When Zn substituting for Ni at the Σ3 (112)[1-10] symmetric tilt grain boundary in CsCl-type NiAl (one solute atom per 0.80 nm²) is calculated with RPBE (remark: not checked against measurements), the impurity segregation energy at the most favourable site with respect to a substitutional lattice site in bulk NiAl (negative = exothermic) is -0.32 eV.